DFT results

crystal, case, theory, remark, result
SiO₂(101) surface in the α-cristobalite phase with a silanol number of 4.9 OH/nm² (single silanols), "etch step (*O)SiF3 + CF2(g) → SiF3-CF2-*O (CF2 inserting into the Si-O back bond; once the site has reacted with 2 HF), cell area 1.63 nm²", RPBE//r2SCAN+rVV10, not checked against measurements, "adsorption energy before reaction (negative if bound) -0.02 eV; reaction energy (from the separated reactants to the product) -0.37 eV; reaction energy (from the separated reactants to the product, at the best site found) -0.53 eV"
"AlN(0001), with NH2 on three in four of the top Al atoms and NH3 on the rest, after adsorbing 1.0 HF per nm²", 1.00 nm² cell, rev-vdW-DF2//r2SCAN+rVV10, the polar slab has an unscreened field, shift of the vacuum level from the unmodified surface (against the potential deep in the slab) 0.02 eV